Computed values

| Compound | Space group | System | Method | Remark | Distance from the Br atom to its nearest neighbour, B (charge +3) [Å] | Displacement of the Br atom from the lattice site (charge +3) [Å] | Distance from the Br atom to its nearest neighbour, B (charge +2) [Å] | Displacement of the Br atom from the lattice site (charge +2) [Å] | Distance from the Br atom to its nearest neighbour, B (charge 0) [Å] | Displacement of the Br atom from the lattice site (charge 0) [Å] |
|---|---|---|---|---|---|---|---|---|---|---|
| B4C (boron carbide) | Cm | Br substitutional on C, substitutional site 2a, coordination number 4 with B ligands, mean bond length at the site 1.56 Å | HSE06 | this charge state isn't settled | 1.93 | 0.42 | 1.93 | 0.43 | 1.92 | 0.40 |